Crystal & Symmetry & System & Functional & Result \\
\hline
monoclinic MnZn$_{2}$TeO$_{6}$ & C2/c, monoclinic & at 300 kelvin & r2SCAN+U & median free path of the heat carriers 100 nm; thermal-conductivity-weighted median phonon group velocity 2.9 km s⁻¹; median phonon lifetime (heat-carrying modes) 26 ps \\
orthorhombic In$_{2}$PbS$_{4}$ & Pnma, orthorhombic & - & r2SCAN & static ε$_{r}$ 51 \\
ZnMnIrO6 & P-31c & at 300 K & r2SCAN+U & phononic part of the thermal conductivity for heat flow along the crystallographic a axis 10 W m-1 K-1; phonon thermal conductivity along b 10 W m-1 K-1; κ$_{lat}$ (c axis) 5.0 W m-1 K-1 \\
monoclinic Al$_{2}$GaBiS$_{6}$ & C2/c, monoclinic & - & r2SCAN and r2SCAN+rVV10 & highest LO frequency of the IR-active modes 555 cm⁻¹ \\